Simulation summary

r2SCAN+rVV10 gives C24H12I4N2 (P-1) an electron DOS effective mass of 5.0 mₑ, a CB effective density of states at 300 K of 2.8e+20 cm⁻³, an energy distance from the lowest conduction band to the next of 0.58 eV, an effective mass (holes) of 1.8 mₑ, a hole density-of-states effective mass of 4.0 mₑ and a hole effective density of states (Nv) at 300 K of 2e+20 cm⁻³. r²SCAN gives Cu₃TaTeSe₃ (#160) an electron DOS effective mass of 2.6 mₑ, a CB effective density of states at 300 K of 1.1e+20 cm⁻³, an energy distance from the lowest conduction band to the next of 0.44 eV, an effective mass (holes) of 0.71 mₑ, a hole density-of-states effective mass of 1.1 mₑ and a hole effective density of states (Nv) at 300 K of 2.7e+19 cm⁻³. r2SCAN+rVV10 gives CaNTe (P21/c) an electron DOS effective mass of 1.5 mₑ, a CB effective density of states at 300 K of 4.4e+19 cm⁻³, an energy distance from the lowest conduction band to the next of 0.17 eV, an effective mass (holes) of 0.54 mₑ, a hole density-of-states effective mass of 0.80 mₑ and a hole effective density of states (Nv) at 300 K of 1.8e+19 cm⁻³. r²SCAN gives Na₂CuZnF₆ (#14) an electron DOS effective mass of 6.2 mₑ, a CB effective density of states at 300 K of 3.9e+20 cm⁻³, an energy difference from the first conduction band to the next with the same spin of 0.00 eV, an absolute energy difference between the majority- and minority-spin conduction band edges of 2.55 eV, an effective mass (holes) of 3.7 mₑ and a hole density-of-states effective mass of 2.7 mₑ. r²SCAN gives andalusite (Al₂SiO₅) an electron DOS effective mass of 0.47 mₑ, a CB effective density of states at 300 K of 8e+18 cm⁻³, an energy distance from the lowest conduction band to the next of 1.90 eV, an effective mass (holes) of 4.1 mₑ, a hole density-of-states effective mass of 4.3 mₑ and a hole effective density of states (Nv) at 300 K of 2.3e+20 cm⁻³. r²SCAN gives ordered PbZr₀.₂₅Ti₀.₇₅O₃ (#107) an electron DOS effective mass of 3.5 mₑ, a CB effective density of states at 300 K of 1.7e+20 cm⁻³, an energy distance from the lowest conduction band to the next of 0.54 eV, an effective mass (holes) of 0.59 mₑ, a hole density-of-states effective mass of 1.0 mₑ and a hole effective density of states (Nv) at 300 K of 2.6e+19 cm⁻³. r²SCAN gives SmDy₂YN₄ (#10) an electron DOS effective mass of 0.50 mₑ, a CB effective density of states at 300 K of 8.8e+18 cm⁻³, an energy distance from the lowest conduction band to the next of 0.00 eV, an effective mass (holes) of 0.49 mₑ, a hole density-of-states effective mass of 1.0 mₑ and a hole effective density of states (Nv) at 300 K of 2.6e+19 cm⁻³. r²SCAN gives Er₂B₂O₅Cl₂ (#55) an electron DOS effective mass of 1.4 mₑ, a CB effective density of states at 300 K of 4.1e+19 cm⁻³, an energy distance from the lowest conduction band to the next of 0.00 eV, an effective mass (holes) of 18 mₑ, a hole density-of-states effective mass of 15 mₑ and a hole effective density of states (Nv) at 300 K of 1.5e+21 cm⁻³. r²SCAN gives LiLa5Si4ON10 (P1) an electron DOS effective mass of 2.8 mₑ, a CB effective density of states at 300 K of 1.2e+20 cm⁻³, an energy distance from the lowest conduction band to the next of 0.39 eV, an effective mass (holes) of 2.1 mₑ, a hole density-of-states effective mass of 3.7 mₑ and a hole effective density of states (Nv) at 300 K of 1.8e+20 cm⁻³. r2SCAN+U predicts that Sr4Mn3O10 (I4/mmm) has an electron DOS effective mass of 1.4 mₑ, a CB effective density of states at 300 K of 4e+19 cm⁻³, an energy difference from the first conduction band to the next with the same spin of 0.00 eV, an effective mass (holes) of 1.7 mₑ, a hole density-of-states effective mass of 2.3 mₑ and a hole effective density of states (Nv) at 300 K of 8.8e+19 cm⁻³. r²SCAN gives hexagonal samarium sesquioxide (#164) an electron DOS effective mass of 1.2 mₑ, a CB effective density of states at 300 K of 3.5e+19 cm⁻³, an energy distance from the lowest conduction band to the next of 1.55 eV, an effective mass (holes) of 1.5 mₑ, a hole density-of-states effective mass of 1.6 mₑ and a hole effective density of states (Nv) at 300 K of 5e+19 cm⁻³. r2SCAN+rVV10 predicts that KBa₂USe₅ (#71) has an electron DOS effective mass of 8.3 mₑ, a CB effective density of states at 300 K of 6e+20 cm⁻³, an energy difference from the first conduction band to the next with the same spin of 0.00 eV, an effective mass (holes) of 1.1 mₑ, a hole density-of-states effective mass of 2.6 mₑ and a hole effective density of states (Nv) at 300 K of 1.1e+20 cm⁻³. r2SCAN+U gives PbFe2(SeO3)4 (P1) an electron DOS effective mass of 16 mₑ, a CB effective density of states at 300 K of 1.6e+21 cm⁻³, an energy difference from the first conduction band to the next with the same spin of 0.03 eV, an effective mass (holes) of 3.0 mₑ, a hole density-of-states effective mass of 3.1 mₑ and a hole effective density of states (Nv) at 300 K of 1.3e+20 cm⁻³. r2SCAN+U gives CoSeO3·2H2O (P21/c) an electron DOS effective mass of 31 mₑ, a CB effective density of states at 300 K of 4.2e+21 cm⁻³, an energy difference from the first conduction band to the next with the same spin of 0.00 eV, an effective mass (holes) of 18 mₑ, a hole density-of-states effective mass of 9.2 mₑ and a hole effective density of states (Nv) at 300 K of 7e+20 cm⁻³. r2SCAN+U gives K₂PbNiO₄ (#5) an electron DOS effective mass of 0.28 mₑ, a CB effective density of states at 300 K of 3.8e+18 cm⁻³, an energy difference from the first conduction band to the next with the same spin of 2.18 eV, an absolute energy difference between the majority- and minority-spin conduction band edges of 0.09 eV, an effective mass (holes) of 2.1 mₑ and a hole density-of-states effective mass of 2.8 mₑ. r2SCAN+U predicts that ferrous sulphite (#148) has an electron DOS effective mass of 31 mₑ, a CB effective density of states at 300 K of 4.3e+21 cm⁻³, an energy difference from the first conduction band to the next with the same spin of 0.00 eV, an effective mass (holes) of 32 mₑ, a hole density-of-states effective mass of 20 mₑ and a hole effective density of states (Nv) at 300 K of 2.2e+21 cm⁻³.